Relaxed structures from a DFT study of the ligand transfer F* + SiHCl3 → Cl* + SiHFCl2, which hands Cl to a top Zn atom (originally bonded to 4 F and 1 O) on fluorinated wurtzite ZnO(10-10), with 11.9 F per nm²

They can include metastable forms and reference structures, such as a clean host or a free molecule. Learned potentials proposed many of the starting structures, and made any amorphous part.

A slab (Cl3F32HO48SiZn64), relaxed in r2SCAN+rVV10 with the first 72 atoms held:
149
Lattice="12.232 0 0 -5.4269 10.9622 0 0 0 30" pbc="T T F"
F 7.604 2.604 6
F 3.189 5.344 6
F -1.225 8.085 6
F 6.592 10.825 6
F 5.708 0.108 6.566
F 1.293 2.848 6.566
F 9.11 5.589 6.566
F 4.696 8.329 6.566
Zn 0.763 1.065 7.164
Zn 8.58 3.806 7.164
Zn 4.166 6.546 7.164
Zn -0.249 9.287 7.164
Zn 6.806 1.475 7.353
Zn 2.391 4.216 7.353
Zn -2.023 6.957 7.353
Zn 5.794 9.697 7.353
O 2.419 0.333 7.753
O 10.237 3.073 7.753
O 5.822 5.814 7.753
O 1.407 8.554 7.753
F 8.484 0.379 7.923
F 4.069 3.119 7.923
F -0.345 5.86 7.923
F 7.472 8.6 7.923
O 11.643 0.29 8.563
Zn 10.093 1.431 8.645
O 7.228 3.031 8.563
Zn 5.678 4.171 8.645
O 2.813 5.771 8.563
Zn 1.264 6.912 8.645
O -1.601 8.512 8.563
Zn -3.151 9.652 8.645
Zn 3.641 1.34 8.679
Zn -0.774 4.081 8.679
Zn 7.043 6.822 8.679
Zn 2.629 9.562 8.679
F 5.519 0.695 8.988
F 1.105 3.436 8.988
F 8.922 6.176 8.988
F 4.507 8.917 8.988
Zn 12.2 0.006 10.413
Zn 7.785 2.747 10.413
Zn 3.371 5.487 10.413
Zn -1.044 8.228 10.413
O 9.46 1.704 10.505
O 5.045 4.444 10.505
O 0.63 7.185 10.505
O -3.784 9.925 10.505
O 3.331 1.725 10.573
O -1.083 4.466 10.573
O 6.734 7.206 10.573
O 2.319 9.947 10.573
Zn 6.114 0.017 10.766
Zn 1.699 2.757 10.766
Zn -2.716 5.498 10.766
Zn 5.102 8.238 10.766
Zn 9.171 0.023 11.44
Zn 10.832 2.724 11.447
Zn 4.756 2.763 11.44
Zn 0.342 5.504 11.44
Zn 6.417 5.465 11.447
Zn -4.073 8.244 11.44
Zn 2.002 8.205 11.447
Zn -2.412 10.946 11.447
O 0.27 1.677 11.48
O 6.446 1.766 11.519
O 8.087 4.417 11.48
O 2.031 4.507 11.519
O -2.384 7.247 11.519
O 3.673 7.158 11.48
O -0.742 9.898 11.48
O 5.433 9.988 11.519
O 2.485 0.294 13.344
O 8.663 0.391 13.308
Zn 0.797 1.319 13.342
O 10.297 3.033 13.341
O 4.257 3.128 13.315
Zn 8.61 4.063 13.348
O 5.887 5.769 13.349
O -0.159 5.87 13.311
Zn 4.207 6.811 13.344
O 1.469 8.513 13.345
O 7.655 8.611 13.307
Zn -0.214 9.547 13.347
Zn 6.983 1.411 13.378
Zn 2.576 4.145 13.372
Zn -1.838 6.886 13.372
Zn 5.983 9.639 13.37
Zn -0.498 4.117 14.046
Zn 7.321 6.857 14.045
Zn 2.902 9.599 14.049
Zn 3.915 1.379 14.061
O 5.551 0.337 14.216
O 1.135 3.072 14.194
O 8.956 5.819 14.206
O 4.547 8.571 14.189
O 11.681 0.335 14.346
O 7.259 3.075 14.344
O 2.857 5.812 14.317
O -1.571 8.554 14.329
Zn 9.999 1.367 14.422
Zn 5.58 4.108 14.445
Zn 1.182 6.842 14.43
Zn -3.245 9.59 14.42
F 3.319 2.054 15.842
F -1.1 4.767 15.83
F 6.732 7.536 15.829
F 2.319 10.269 15.835
Zn 1.43 2.695 16.087
Zn 9.256 5.433 16.098
Zn 4.857 8.208 16.083
Zn 0.429 10.918 16.11
Zn 0.089 0.064 16.201
Zn 7.896 2.792 16.198
Zn 3.49 5.54 16.178
Zn -0.938 8.264 16.176
O 9.449 1.652 16.273
O 5.022 4.388 16.306
O 0.604 7.125 16.274
O -3.796 9.871 16.271
F 1.821 4.512 16.756
F 6.284 1.729 16.878
F -2.553 7.208 16.877
F 5.285 9.961 16.898
O 3.588 7.231 16.968
O 0.239 1.714 17.08
O 8.05 4.447 17.065
O -0.759 9.9 17.069
Zn 9.03 0.094 17.475
Zn 4.612 2.823 17.51
Zn 0.2 5.567 17.472
Zn 8.012 8.301 17.46
Zn 1.96 7.927 17.649
Zn 10.804 2.436 17.658
Zn 6.396 5.156 17.688
Zn -2.425 10.609 17.656
F 3.564 1.405 18.261
F -0.91 4.219 18.269
F 6.9 6.952 18.262
F 2.507 9.696 18.274
F 9.844 1.22 18.826
F 1.013 6.703 18.833
F -3.39 9.399 18.822
F 5.528 3.875 18.852
Cl 2.299 3.818 19.709
Cl 4.076 6.635 20.042
Si 2.871 5.303 20.996
H 1.68 5.979 21.51
Cl 3.904 4.451 22.517

A slab (Cl3F32HO48SiZn64), relaxed in r2SCAN+rVV10 with the first 72 atoms held:
149
Lattice="12.232 0 0 -5.4269 10.9622 0 0 0 30" pbc="T T F"
F 7.604 2.604 6
F 3.189 5.344 6
F -1.225 8.085 6
F 6.592 10.825 6
F 5.708 0.108 6.566
F 1.293 2.848 6.566
F 9.11 5.589 6.566
F 4.696 8.329 6.566
Zn 0.763 1.065 7.164
Zn 8.58 3.806 7.164
Zn 4.166 6.546 7.164
Zn -0.249 9.287 7.164
Zn 6.806 1.475 7.353
Zn 2.391 4.216 7.353
Zn -2.023 6.957 7.353
Zn 5.794 9.697 7.353
O 2.419 0.333 7.753
O 10.237 3.073 7.753
O 5.822 5.814 7.753
O 1.407 8.554 7.753
F 8.484 0.379 7.923
F 4.069 3.119 7.923
F -0.345 5.86 7.923
F 7.472 8.6 7.923
O 11.643 0.29 8.563
Zn 10.093 1.431 8.645
O 7.228 3.031 8.563
Zn 5.678 4.171 8.645
O 2.813 5.771 8.563
Zn 1.264 6.912 8.645
O -1.601 8.512 8.563
Zn -3.151 9.652 8.645
Zn 3.641 1.34 8.679
Zn -0.774 4.081 8.679
Zn 7.043 6.822 8.679
Zn 2.629 9.562 8.679
F 5.519 0.695 8.988
F 1.105 3.436 8.988
F 8.922 6.176 8.988
F 4.507 8.917 8.988
Zn 12.2 0.006 10.413
Zn 7.785 2.747 10.413
Zn 3.371 5.487 10.413
Zn -1.044 8.228 10.413
O 9.46 1.704 10.505
O 5.045 4.444 10.505
O 0.63 7.185 10.505
O -3.784 9.925 10.505
O 3.331 1.725 10.573
O -1.083 4.466 10.573
O 6.734 7.206 10.573
O 2.319 9.947 10.573
Zn 6.114 0.017 10.766
Zn 1.699 2.757 10.766
Zn -2.716 5.498 10.766
Zn 5.102 8.238 10.766
Zn 9.171 0.023 11.44
Zn 10.832 2.724 11.447
Zn 4.756 2.763 11.44
Zn 0.342 5.504 11.44
Zn 6.417 5.465 11.447
Zn -4.073 8.244 11.44
Zn 2.002 8.205 11.447
Zn -2.412 10.946 11.447
O 0.27 1.677 11.48
O 6.446 1.766 11.519
O 8.087 4.417 11.48
O 2.031 4.507 11.519
O -2.384 7.247 11.519
O 3.673 7.158 11.48
O -0.742 9.898 11.48
O 5.433 9.988 11.519
O 2.484 0.292 13.348
O 8.665 0.388 13.308
Zn 0.798 1.321 13.346
O 10.298 3.029 13.34
O 4.252 3.127 13.309
Zn 8.614 4.06 13.343
O 5.888 5.777 13.343
O -0.165 5.872 13.306
Zn 4.209 6.816 13.345
O 1.467 8.517 13.341
O 7.658 8.614 13.312
Zn -0.219 9.55 13.349
Zn 6.984 1.404 13.375
Zn 2.577 4.152 13.373
Zn -1.843 6.891 13.375
Zn 5.979 9.635 13.378
Zn -0.496 4.115 14.037
Zn 7.325 6.859 14.047
Zn 3.911 1.381 14.064
Zn 2.902 9.597 14.05
O 5.548 0.34 14.217
O 1.139 3.078 14.194
O 8.955 5.813 14.205
O 4.543 8.567 14.214
O 7.256 3.074 14.33
O 2.859 5.819 14.326
O -1.576 8.558 14.333
O 11.687 0.331 14.351
Zn 10.005 1.361 14.419
Zn 5.58 4.11 14.422
Zn 1.177 6.843 14.416
Zn -3.251 9.596 14.441
F 3.311 2.069 15.842
F -1.091 4.756 15.82
F 6.728 7.538 15.826
F 2.315 10.261 15.833
Zn 1.429 2.72 16.094
Zn 9.263 5.41 16.093
Zn 4.843 8.2 16.112
Zn 0.429 10.917 16.11
Zn 0.092 0.076 16.218
Zn 7.882 2.788 16.18
Zn 3.494 5.554 16.183
Zn -0.929 8.258 16.177
O 9.434 1.65 16.262
O 5.027 4.391 16.274
O 0.619 7.124 16.26
O -3.799 9.879 16.302
F 1.844 4.518 16.804
F -2.543 7.188 16.843
F 6.282 1.731 16.877
F 5.28 9.967 16.898
O 0.202 1.751 17.053
O 8.056 4.43 17.069
O 3.625 7.204 17.059
O -0.75 9.893 17.069
Zn 8.022 8.271 17.446
Zn 9.034 0.101 17.477
Zn 4.607 2.827 17.478
Zn 0.204 5.582 17.484
Zn 10.767 2.47 17.625
Zn 1.963 7.933 17.645
Zn 6.393 5.151 17.656
Zn -2.409 10.59 17.7
F 3.595 1.398 18.256
F -0.957 4.256 18.253
F 6.901 6.933 18.251
F 2.514 9.703 18.268
F 9.842 1.246 18.82
F 5.429 3.945 18.826
F 0.989 6.741 18.822
F -3.263 9.249 18.813
Cl 2.016 3.762 19.842
Cl 1.035 0.602 20.238
H -0.656 2.914 20.488
Si 0.718 2.524 20.815
Cl 1.033 2.69 22.807

A slab (Cl3F32HO48SiZn64), relaxed in r2SCAN+rVV10 with the first 72 atoms held:
149
Lattice="12.232 0 0 -5.4269 10.9622 0 0 0 30" pbc="T T F"
F 7.604 2.604 6
F 3.189 5.344 6
F -1.225 8.085 6
F 6.592 10.825 6
F 5.708 0.108 6.566
F 1.293 2.848 6.566
F 9.11 5.589 6.566
F 4.696 8.329 6.566
Zn 0.763 1.065 7.164
Zn 8.58 3.806 7.164
Zn 4.166 6.546 7.164
Zn -0.249 9.287 7.164
Zn 6.806 1.475 7.353
Zn 2.391 4.216 7.353
Zn -2.023 6.957 7.353
Zn 5.794 9.697 7.353
O 2.419 0.333 7.753
O 10.237 3.073 7.753
O 5.822 5.814 7.753
O 1.407 8.554 7.753
F 8.484 0.379 7.923
F 4.069 3.119 7.923
F -0.345 5.86 7.923
F 7.472 8.6 7.923
O 11.643 0.29 8.563
Zn 10.093 1.431 8.645
O 7.228 3.031 8.563
Zn 5.678 4.171 8.645
O 2.813 5.771 8.563
Zn 1.264 6.912 8.645
O -1.601 8.512 8.563
Zn -3.151 9.652 8.645
Zn 3.641 1.34 8.679
Zn -0.774 4.081 8.679
Zn 7.043 6.822 8.679
Zn 2.629 9.562 8.679
F 5.519 0.695 8.988
F 1.105 3.436 8.988
F 8.922 6.176 8.988
F 4.507 8.917 8.988
Zn 12.2 0.006 10.413
Zn 7.785 2.747 10.413
Zn 3.371 5.487 10.413
Zn -1.044 8.228 10.413
O 9.46 1.704 10.505
O 5.045 4.444 10.505
O 0.63 7.185 10.505
O -3.784 9.925 10.505
O 3.331 1.725 10.573
O -1.083 4.466 10.573
O 6.734 7.206 10.573
O 2.319 9.947 10.573
Zn 6.114 0.017 10.766
Zn 1.699 2.757 10.766
Zn -2.716 5.498 10.766
Zn 5.102 8.238 10.766
Zn 9.171 0.023 11.44
Zn 10.832 2.724 11.447
Zn 4.756 2.763 11.44
Zn 0.342 5.504 11.44
Zn 6.417 5.465 11.447
Zn -4.073 8.244 11.44
Zn 2.002 8.205 11.447
Zn -2.412 10.946 11.447
O 0.27 1.677 11.48
O 6.446 1.766 11.519
O 8.087 4.417 11.48
O 2.031 4.507 11.519
O -2.384 7.247 11.519
O 3.673 7.158 11.48
O -0.742 9.898 11.48
O 5.433 9.988 11.519
O 2.48 0.296 13.341
O 8.665 0.39 13.308
Zn 0.796 1.331 13.349
O 10.304 3.034 13.346
O 4.25 3.131 13.308
Zn 8.615 4.057 13.342
O 5.883 5.773 13.341
O -0.163 5.864 13.316
Zn 4.197 6.804 13.347
O 1.475 8.511 13.346
O 7.657 8.611 13.306
Zn -0.202 9.554 13.342
Zn 6.989 1.413 13.377
Zn 2.567 4.147 13.378
Zn -1.839 6.891 13.374
Zn 5.977 9.626 13.371
Zn 3.916 1.377 14.045
Zn 7.321 6.857 14.041
Zn 2.908 9.598 14.05
Zn -0.507 4.123 14.079
O 5.555 0.344 14.213
O 1.131 3.082 14.222
O 8.954 5.813 14.189
O 4.542 8.559 14.207
O 11.67 0.333 14.325
O 7.267 3.073 14.346
O 2.844 5.814 14.335
O -1.551 8.56 14.319
Zn 9.995 1.369 14.424
Zn 5.587 4.107 14.423
Zn 1.167 6.847 14.433
Zn -3.233 9.582 14.417
F 3.332 2.046 15.829
F 6.726 7.527 15.818
F 2.313 10.276 15.83
F -1.115 4.783 15.871
Zn 1.446 2.698 16.116
Zn 9.233 5.45 16.087
Zn 4.851 8.174 16.1
Zn 0.426 10.93 16.109
Zn 0.086 0.027 16.162
Zn 7.905 2.808 16.205
Zn 3.481 5.535 16.188
Zn -0.922 8.285 16.178
O 9.449 1.657 16.28
O 5.028 4.392 16.27
O 0.609 7.124 16.288
O -3.792 9.866 16.26
F -2.605 7.272 16.724
F 6.294 1.736 16.89
F 1.879 4.472 16.877
F 5.265 9.954 16.87
O 0.27 1.656 17.063
O 8.027 4.472 17.067
O 3.638 7.187 17.059
O -0.783 9.931 17.062
Zn 9.022 0.08 17.462
Zn 4.609 2.828 17.463
Zn 0.209 5.573 17.51
Zn 8.012 8.313 17.477
Zn -2.449 10.657 17.644
Zn 10.844 2.36 17.659
Zn 6.361 5.182 17.672
Zn 1.984 7.907 17.663
F 3.515 1.467 18.258
F -0.731 4.089 18.282
F 6.871 6.974 18.25
F 2.492 9.691 18.262
F 9.857 1.172 18.829
F 5.419 3.941 18.822
F 1.076 6.676 18.842
F -3.404 9.443 18.817
H 9.166 3.728 19.297
Cl -2.173 6.486 19.61
Si 9.326 4.722 20.359
Cl 7.497 5.111 21.14
Cl -1.64 4.036 21.777

A slab (ClF31O48Zn64), relaxed in r2SCAN+rVV10 with the first 72 atoms held:
144
Lattice="12.232 0 0 -5.4269 10.9622 0 0 0 30" pbc="T T F"
F 7.604 2.604 6
F 3.189 5.344 6
F -1.225 8.085 6
F 6.592 10.825 6
F 5.708 0.108 6.566
F 1.293 2.848 6.566
F 9.11 5.589 6.566
F 4.696 8.329 6.566
Zn 0.763 1.065 7.164
Zn 8.58 3.806 7.164
Zn 4.166 6.546 7.164
Zn -0.249 9.287 7.164
Zn 6.806 1.475 7.353
Zn 2.391 4.216 7.353
Zn -2.023 6.957 7.353
Zn 5.794 9.697 7.353
O 2.419 0.333 7.753
O 10.237 3.073 7.753
O 5.822 5.814 7.753
O 1.407 8.554 7.753
F 8.484 0.379 7.923
F 4.069 3.119 7.923
F -0.345 5.86 7.923
F 7.472 8.6 7.923
O 11.643 0.29 8.563
Zn 10.093 1.431 8.645
O 7.228 3.031 8.563
Zn 5.678 4.171 8.645
O 2.813 5.771 8.563
Zn 1.264 6.912 8.645
O -1.601 8.512 8.563
Zn -3.151 9.652 8.645
Zn 3.641 1.34 8.679
Zn -0.774 4.081 8.679
Zn 7.043 6.822 8.679
Zn 2.629 9.562 8.679
F 5.519 0.695 8.988
F 1.105 3.436 8.988
F 8.922 6.176 8.988
F 4.507 8.917 8.988
Zn 12.2 0.006 10.413
Zn 7.785 2.747 10.413
Zn 3.371 5.487 10.413
Zn -1.044 8.228 10.413
O 9.46 1.704 10.505
O 5.045 4.444 10.505
O 0.63 7.185 10.505
O -3.784 9.925 10.505
O 3.331 1.725 10.573
O -1.083 4.466 10.573
O 6.734 7.206 10.573
O 2.319 9.947 10.573
Zn 6.114 0.017 10.766
Zn 1.699 2.757 10.766
Zn -2.716 5.498 10.766
Zn 5.102 8.238 10.766
Zn 9.171 0.023 11.44
Zn 10.832 2.724 11.447
Zn 4.756 2.763 11.44
Zn 0.342 5.504 11.44
Zn 6.417 5.465 11.447
Zn -4.073 8.244 11.44
Zn 2.002 8.205 11.447
Zn -2.412 10.946 11.447
O 0.27 1.677 11.48
O 6.446 1.766 11.519
O 8.087 4.417 11.48
O 2.031 4.507 11.519
O -2.384 7.247 11.519
O 3.673 7.158 11.48
O -0.742 9.898 11.48
O 5.433 9.988 11.519
O 2.49 0.295 13.345
O 8.665 0.391 13.309
Zn 0.803 1.321 13.344
O 10.296 3.038 13.339
O 4.255 3.121 13.31
Zn 8.613 4.072 13.347
O 5.882 5.775 13.341
O -0.166 5.868 13.31
Zn 4.199 6.809 13.347
O 1.468 8.513 13.344
O 7.651 8.611 13.308
Zn 6.987 1.411 13.376
Zn 2.581 4.148 13.372
Zn -1.844 6.887 13.373
Zn -0.215 9.55 13.351
Zn 5.975 9.632 13.375
Zn -0.495 4.113 14.043
Zn 2.898 9.602 14.05
Zn 3.938 1.362 14.057
Zn 7.311 6.862 14.055
O 5.574 0.329 14.228
O 1.141 3.078 14.198
O 8.95 5.825 14.213
O 4.537 8.565 14.206
O 11.672 0.339 14.33
O 7.263 3.077 14.335
O 2.845 5.816 14.334
O -1.571 8.552 14.327
Zn 9.996 1.374 14.419
Zn 5.584 4.109 14.423
Zn 1.166 6.848 14.425
Zn -3.245 9.588 14.423
F 3.339 2.049 15.826
F -1.103 4.759 15.831
F 6.699 7.524 15.833
F 2.347 10.24 15.856
Zn 1.461 2.695 16.086
Zn 9.253 5.452 16.107
Zn 4.823 8.203 16.102
Zn 0.469 10.916 16.139
Zn 0.066 0.064 16.185
Zn 7.895 2.815 16.19
Zn 3.485 5.543 16.187
Zn -0.943 8.287 16.188
O 9.455 1.683 16.271
O 5.029 4.401 16.27
O 0.587 7.122 16.274
O -3.829 9.87 16.262
F 6.282 1.752 16.876
F 1.868 4.473 16.856
F -2.557 7.224 16.883
F 5.242 9.98 16.889
O -0.841 9.963 17.005
O 0.247 1.716 17.052
O 8.041 4.463 17.067
O 3.609 7.204 17.051
Zn 0.181 5.543 17.447
Zn 9.059 0.169 17.503
Zn 4.611 2.84 17.474
Zn 8.004 8.322 17.473
Zn 10.835 2.469 17.644
Zn -2.476 10.68 17.647
Zn 6.384 5.181 17.663
Zn 1.939 7.849 17.675
F 3.496 1.49 18.261
F -0.939 4.237 18.278
F 6.907 6.963 18.266
Cl 2.186 9.873 18.716
F 9.926 1.271 18.844
F 5.422 3.965 18.824
F 1.056 6.565 18.825
F -3.426 9.462 18.817

A slab (Cl3F32HO48SiZn64), relaxed in r2SCAN+rVV10 with the first 72 atoms held:
149
Lattice="12.232 0 0 -5.4269 10.9622 0 0 0 30" pbc="T T F"
F 7.604 2.604 6
F 3.189 5.344 6
F -1.225 8.085 6
F 6.592 10.825 6
F 5.708 0.108 6.566
F 1.293 2.848 6.566
F 9.11 5.589 6.566
F 4.696 8.329 6.566
Zn 0.763 1.065 7.164
Zn 8.58 3.806 7.164
Zn 4.166 6.546 7.164
Zn -0.249 9.287 7.164
Zn 6.806 1.475 7.353
Zn 2.391 4.216 7.353
Zn -2.023 6.957 7.353
Zn 5.794 9.697 7.353
O 2.419 0.333 7.753
O 10.237 3.073 7.753
O 5.822 5.814 7.753
O 1.407 8.554 7.753
F 8.484 0.379 7.923
F 4.069 3.119 7.923
F -0.345 5.86 7.923
F 7.472 8.6 7.923
O 11.643 0.29 8.563
Zn 10.093 1.431 8.645
O 7.228 3.031 8.563
Zn 5.678 4.171 8.645
O 2.813 5.771 8.563
Zn 1.264 6.912 8.645
O -1.601 8.512 8.563
Zn -3.151 9.652 8.645
Zn 3.641 1.34 8.679
Zn -0.774 4.081 8.679
Zn 7.043 6.822 8.679
Zn 2.629 9.562 8.679
F 5.519 0.695 8.988
F 1.105 3.436 8.988
F 8.922 6.176 8.988
F 4.507 8.917 8.988
Zn 12.2 0.006 10.413
Zn 7.785 2.747 10.413
Zn 3.371 5.487 10.413
Zn -1.044 8.228 10.413
O 9.46 1.704 10.505
O 5.045 4.444 10.505
O 0.63 7.185 10.505
O -3.784 9.925 10.505
O 3.331 1.725 10.573
O -1.083 4.466 10.573
O 6.734 7.206 10.573
O 2.319 9.947 10.573
Zn 6.114 0.017 10.766
Zn 1.699 2.757 10.766
Zn -2.716 5.498 10.766
Zn 5.102 8.238 10.766
Zn 9.171 0.023 11.44
Zn 10.832 2.724 11.447
Zn 4.756 2.763 11.44
Zn 0.342 5.504 11.44
Zn 6.417 5.465 11.447
Zn -4.073 8.244 11.44
Zn 2.002 8.205 11.447
Zn -2.412 10.946 11.447
O 0.27 1.677 11.48
O 6.446 1.766 11.519
O 8.087 4.417 11.48
O 2.031 4.507 11.519
O -2.384 7.247 11.519
O 3.673 7.158 11.48
O -0.742 9.898 11.48
O 5.433 9.988 11.519
O 2.487 0.294 13.349
O 8.662 0.389 13.311
Zn 0.797 1.317 13.341
O 10.298 3.028 13.345
O 4.252 3.124 13.319
Zn 8.613 4.062 13.349
O 5.898 5.77 13.349
O -0.159 5.869 13.311
Zn 4.22 6.809 13.338
O 1.466 8.523 13.337
O 7.656 8.604 13.311
Zn -0.215 9.558 13.348
Zn 6.979 1.404 13.378
Zn 2.578 4.155 13.372
Zn -1.838 6.886 13.371
Zn 5.982 9.629 13.371
Zn -0.499 4.116 14.047
Zn 2.906 9.595 14.045
Zn 3.903 1.386 14.085
Zn 7.342 6.845 14.053
O 5.543 0.343 14.227
O 1.139 3.074 14.176
O 8.975 5.808 14.217
O 4.546 8.563 14.201
O 11.679 0.329 14.337
O 7.258 3.07 14.332
O 2.86 5.828 14.312
O -1.574 8.558 14.32
Zn 10 1.363 14.428
Zn 5.585 4.107 14.437
Zn 1.18 6.851 14.413
Zn -3.249 9.59 14.425
F -1.071 4.75 15.849
F 6.744 7.527 15.829
F 2.307 10.23 15.838
F 3.292 2.043 15.886
Zn 1.407 2.73 16.077
Zn 9.29 5.427 16.121
Zn 4.862 8.177 16.088
Zn 0.426 10.922 16.121
Zn 0.096 0.052 16.189
Zn 7.892 2.793 16.188
Zn 3.471 5.553 16.176
Zn -0.942 8.277 16.162
O 9.425 1.632 16.28
O 4.998 4.389 16.284
O 0.628 7.176 16.257
O -3.789 9.871 16.285
F 1.747 4.577 16.669
F 6.283 1.736 16.872
F -2.553 7.221 16.866
F 5.287 9.947 16.869
O 0.203 1.726 17.025
O 8.004 4.468 17.011
O 3.646 7.2 17.051
O -0.758 9.897 17.075
Zn 9.024 0.057 17.453
Zn 4.606 2.838 17.493
Zn 0.218 5.662 17.481
Zn 8.006 8.3 17.472
Zn 1.996 7.957 17.63
Zn 10.777 2.366 17.679
Zn 6.368 5.18 17.651
Zn -2.417 10.594 17.684
F 3.697 1.344 18.314
F 6.885 6.957 18.267
F 2.483 9.711 18.288
Cl -1.183 4.385 18.725
F 9.898 1.083 18.835
F 5.496 3.922 18.842
F 1.104 6.741 18.83
F -3.394 9.387 18.84
F 2.638 3.666 18.909
Cl 1.139 1.491 20.226
Si 2.465 3.015 20.366
H 3.767 2.558 20.843
Cl 1.723 4.482 21.535

A slab (Cl3F32HO48SiZn64), relaxed in r2SCAN+rVV10 with the first 72 atoms held:
149
Lattice="12.232 0 0 -5.4269 10.9622 0 0 0 30" pbc="T T F"
F 7.604 2.604 6
F 3.189 5.344 6
F -1.225 8.085 6
F 6.592 10.825 6
F 5.708 0.108 6.566
F 1.293 2.848 6.566
F 9.11 5.589 6.566
F 4.696 8.329 6.566
Zn 0.763 1.065 7.164
Zn 8.58 3.806 7.164
Zn 4.166 6.546 7.164
Zn -0.249 9.287 7.164
Zn 6.806 1.475 7.353
Zn 2.391 4.216 7.353
Zn -2.023 6.957 7.353
Zn 5.794 9.697 7.353
O 2.419 0.333 7.753
O 10.237 3.073 7.753
O 5.822 5.814 7.753
O 1.407 8.554 7.753
F 8.484 0.379 7.923
F 4.069 3.119 7.923
F -0.345 5.86 7.923
F 7.472 8.6 7.923
O 11.643 0.29 8.563
Zn 10.093 1.431 8.645
O 7.228 3.031 8.563
Zn 5.678 4.171 8.645
O 2.813 5.771 8.563
Zn 1.264 6.912 8.645
O -1.601 8.512 8.563
Zn -3.151 9.652 8.645
Zn 3.641 1.34 8.679
Zn -0.774 4.081 8.679
Zn 7.043 6.822 8.679
Zn 2.629 9.562 8.679
F 5.519 0.695 8.988
F 1.105 3.436 8.988
F 8.922 6.176 8.988
F 4.507 8.917 8.988
Zn 12.2 0.006 10.413
Zn 7.785 2.747 10.413
Zn 3.371 5.487 10.413
Zn -1.044 8.228 10.413
O 9.46 1.704 10.505
O 5.045 4.444 10.505
O 0.63 7.185 10.505
O -3.784 9.925 10.505
O 3.331 1.725 10.573
O -1.083 4.466 10.573
O 6.734 7.206 10.573
O 2.319 9.947 10.573
Zn 6.114 0.017 10.766
Zn 1.699 2.757 10.766
Zn -2.716 5.498 10.766
Zn 5.102 8.238 10.766
Zn 9.171 0.023 11.44
Zn 10.832 2.724 11.447
Zn 4.756 2.763 11.44
Zn 0.342 5.504 11.44
Zn 6.417 5.465 11.447
Zn -4.073 8.244 11.44
Zn 2.002 8.205 11.447
Zn -2.412 10.946 11.447
O 0.27 1.677 11.48
O 6.446 1.766 11.519
O 8.087 4.417 11.48
O 2.031 4.507 11.519
O -2.384 7.247 11.519
O 3.673 7.158 11.48
O -0.742 9.898 11.48
O 5.433 9.988 11.519
O 2.495 0.297 13.347
O 8.663 0.394 13.309
Zn 0.804 1.316 13.339
O 10.292 3.036 13.337
O 4.263 3.121 13.319
Zn 8.607 4.067 13.348
O 5.886 5.768 13.35
O -0.163 5.865 13.311
Zn 4.207 6.812 13.344
O 1.468 8.509 13.345
O 7.651 8.61 13.307
Zn 6.982 1.414 13.379
Zn 2.585 4.144 13.369
Zn -1.842 6.879 13.37
Zn -0.212 9.55 13.35
Zn 5.982 9.641 13.371
Zn -0.498 4.111 14.041
Zn 2.895 9.603 14.047
Zn 3.937 1.366 14.07
Zn 7.313 6.862 14.054
O 5.572 0.326 14.233
O 1.139 3.074 14.181
O 8.95 5.821 14.211
O 4.542 8.575 14.186
O 11.679 0.34 14.341
O 7.256 3.08 14.344
O 2.86 5.811 14.321
O -1.576 8.55 14.313
Zn 9.998 1.372 14.418
Zn 1.182 6.837 14.424
Zn -3.244 9.589 14.416
Zn 5.576 4.112 14.452
F 3.336 2.067 15.842
F -1.116 4.721 15.835
F 6.697 7.53 15.834
F 2.359 10.244 15.857
Zn 1.45 2.7 16.068
Zn 9.25 5.434 16.101
Zn 4.827 8.231 16.083
Zn 0.473 10.906 16.142
Zn 0.084 0.074 16.195
Zn 7.896 2.805 16.195
Zn 3.485 5.552 16.188
Zn -0.947 8.259 16.161
O 9.466 1.685 16.271
O 5.019 4.403 16.318
O 0.581 7.105 16.265
O -3.818 9.865 16.261
F 1.819 4.513 16.756
F 6.283 1.745 16.863
F -2.561 7.209 16.871
F 5.262 9.987 16.9
O 3.557 7.252 16.97
O -0.804 9.913 17.01
O 0.262 1.724 17.067
O 8.045 4.452 17.074
Zn 9.074 0.177 17.508
Zn 4.608 2.823 17.505
Zn 0.179 5.553 17.462
Zn 8.004 8.305 17.455
Zn 10.841 2.483 17.637
Zn -2.447 10.615 17.642
Zn 6.392 5.165 17.692
Zn 1.912 7.878 17.663
F 3.592 1.385 18.258
F -0.937 4.246 18.291
F 6.92 6.949 18.268
Cl 2.208 9.887 18.728
F 9.944 1.282 18.846
F 1.009 6.628 18.837
F -3.415 9.417 18.816
F 5.54 3.861 18.863
Cl 2.426 3.796 19.686
Cl 4.285 6.571 20.009
Si 3.552 4.932 20.953
H 4.624 4.133 21.538
F 2.581 5.433 22.089
